* polar orthorhombic (Pca21) Hf0.75Zr0.25O2 with Ti on 6.25% of the cation sites, stress-free, one quasi-random Hf23Zr7Ti2O64 cell: r²SCAN+rVV10 Born effective charge Z* of Ti (average) 5.21 e, Born effective charge Z* of Hf (average) 5.25 e, Born effective charge Z* of Zr (average) 5.33 e, Born effective charge Z* of O (average) -2.63 e